Formula, System, Theory, Remark, Result
(0001) surface of β-Si3N4 with OH and NH coverages of 6.0 and 6.0 nm⁻², "ordered monolayer of the silanetriol C6H8O3Si (O-H* + R-Si(OH)3 → O-Si(OH)2R* + H2O, R = phenyl), 2 molecules per nm², 1 per cell", rev-vdW-DF2, this kind of calculation missed its lab check; such changes were mostly too negative; the silanes aren't cross-linked, "change in work function on coating (the step in the vacuum level, with no band bending) -2.02 eV"
surface-hydroxylated alpha-Al2O3(0001) with bridged OH groups at an areal density of 15.3 nm⁻², "ordered monolayer of the silanetriol C2H8O3Si (O-H* + R-Si(OH)3 → O-Si(OH)2R* + H2O, R = ethyl), 5.11 molecules per nm², 1 per cell", BEEF-vdW on rev-vdW-DF2 geometries, this kind of calculation missed its lab check; such changes were mostly too negative; the silanes aren't cross-linked, "change in work function on coating (the step in the vacuum level, with no band bending) 1.01 eV"
pristine Au(111), "ordered monolayer of the thiol C11H25NS (R-SH → RS* + ½ H2, R = 11-aminoundecyl), 4.58 molecules per nm², 1 per cell", optB88-vdW on rev-vdW-DF2 geometries, this kind of calculation missed its lab check; without the metal adatoms that real thiolates bind; such changes were mostly too negative; noisy by about 0.05 eV; without the herringbone reconstruction, change in work function on coating -1.93 eV
bare monoclinic HfO2(-111), "ordered monolayer of the phosphonic acid C2H7O3P (R-PO(OH)2 → RPO3H* + H*, R = ethyl, H* on a surface anion), 4.58 molecules per nm², 2 per cell", BEEF-vdW on rev-vdW-DF2 geometries, "this kind of calculation missed its lab check; such changes were mostly too negative; a proton has passed between the heads, so the equation gives their average form", "change in work function on coating (the step in the vacuum level, with no band bending) -1.24 eV"
pristine Mo(110), "ordered monolayer of the phosphonic acid C12H11O3P (R-PO(OH)2 → RPO3H* + ½ H2, R = biphenyl-4-yl), 4.09 molecules per nm², 2 per cell", optB88-vdW on rev-vdW-DF2 geometries, this kind of calculation missed its lab check; such changes were mostly too negative; noisy by about 0.05 eV, change in work function on coating -2.40 eV
adsorbate-free Cu2O(111), "ordered monolayer of the alcohol C12H26O (R-OH → RO* + H*, R = dodecyl, H* on a surface anion), 3.23 molecules per nm², 1 per cell", r²SCAN+rVV10 on rev-vdW-DF2 geometries, "this kind of calculation missed its lab check; such changes were mostly too negative; a non-stoichiometric surface may be more stable; protons moved, so the layer isn't quite the equation's product; includes a rearrangement of the surface", "change in work function on coating (the step in the vacuum level, with no band bending) -1.98 eV"
pristine (001) facet of monoclinic-phase WO3, "ordered monolayer of the thiol C6H5F9S (R-SH → RS* + H*, R = 1H,1H,2H,2H-perfluorohexyl, H* on a surface anion), 3.69 molecules per nm², 2 per cell", rev-vdW-DF2, "this kind of calculation missed its lab check; such changes were mostly too negative; protons moved, so the layer isn't quite the equation's product", "change in work function on coating (the step in the vacuum level, with no band bending) -0.58 eV"
bare (101)-oriented anatase TiO2 substrate, "ordered monolayer of the amine C12H27N (R-NH2 → RNH2*, R = dodecyl), 5.17 molecules per nm², 2 per cell", rev-vdW-DF2, this kind of calculation missed its lab check; such changes were mostly too negative, "change in work function on coating (the step in the vacuum level, with no band bending) -2.89 eV"
adsorbate-free TiN(100), "ordered monolayer of the phosphonic acid C4H11O3P (R-PO(OH)2 → RPO3H* + ½ H2, R = butyl), 4.48 molecules per nm², 2 per cell", BEEF-vdW on rev-vdW-DF2 geometries, this kind of calculation missed its lab check; such changes were mostly too negative, change in work function on coating 0.51 eV
pristine Ru(0001), "ordered monolayer of the thiol C6H6S (R-SH → RS* + ½ H2, R = phenyl), 4.54 molecules per nm², 2 per cell", rev-vdW-DF2, this kind of calculation missed its lab check; such changes were mostly too negative, change in work function on coating -2.22 eV
Si(111) surface whose outermost atoms are each bonded to one terminal H, "ordered monolayer of the alkyne C6H10 (Si-H* + R-C≡CH → Si-CH=CHR*, R = butyl), 3.13 molecules per nm², 2 per cell", rev-vdW-DF2, this kind of calculation missed its lab check; such changes were mostly too negative, "change in work function on coating (the step in the vacuum level, with no band bending) -0.82 eV"
pristine Cu(100), "ordered monolayer of the thiol C18H38S (R-SH → RS* + ½ H2, R = octadecyl), 4.51 molecules per nm², 2 per cell", rev-vdW-DF2, this kind of calculation missed its lab check; without the metal adatoms that real thiolates bind; such changes were mostly too negative, change in work function on coating -1.91 eV
bare Ta(110), "ordered monolayer of the phosphonic acid C12H27O3P (R-PO(OH)2 → RPO3H* + ½ H2, R = dodecyl), 3.72 molecules per nm², 2 per cell", r²SCAN+rVV10 on rev-vdW-DF2 geometries, this kind of calculation missed its lab check; such changes were mostly too negative, change in work function on coating -2.92 eV
pristine W(110), "ordered monolayer of the alkyne C20H38 (R-C≡CH → RCC* + ½ H2, R = octadecyl), 4.04 molecules per nm², 2 per cell", BEEF-vdW on rev-vdW-DF2 geometries, this kind of calculation missed its lab check; such changes were mostly too negative, change in work function on coating -1.02 eV
α-quartz SiO2(0001) with 9.7 geminal silanols per nm², "ordered monolayer of the aminosilane C14H16F17NSi (O-H* + R-SiMe2(NMe2) → O-SiMe2R* + HNMe2, R = 1H,1H,2H,2H-perfluorodecyl), 3.25 molecules per nm², 2 per cell", BEEF-vdW on rev-vdW-DF2 geometries, this kind of calculation missed its lab check; such changes were mostly too negative, "change in work function on coating (the step in the vacuum level, with no band bending) 0.50 eV"
pristine Ag(111), "ordered monolayer of the thiol C10H5F17S (R-SH → RS* + ½ H2, R = 1H,1H,2H,2H-perfluorodecyl), 2.32 molecules per nm², 1 per cell", optB88-vdW on rev-vdW-DF2 geometries, this kind of calculation missed its lab check; without the metal adatoms that real thiolates bind; such changes were mostly too negative; noisy by about 0.05 eV, change in work function on coating 0.30 eV
pristine (-111) facet of monoclinic-phase ZrO2, "ordered monolayer of the thiol C18H38S (R-SH → RS* + H*, R = octadecyl, H* on a surface anion), 4.51 molecules per nm², 2 per cell", rev-vdW-DF2, "this kind of calculation missed its lab check; such changes were mostly too negative; protons moved, so the layer isn't quite the equation's product", "change in work function on coating (the step in the vacuum level, with no band bending) -0.54 eV"
bare Co(0001), "ordered monolayer of the phosphonic acid C4H11O3P (R-PO(OH)2 → RPO3* + H2, R = butyl), 3.81 molecules per nm², 1 per cell", rev-vdW-DF2, this kind of calculation missed its lab check; such changes were mostly too negative, change in work function on coating -0.87 eV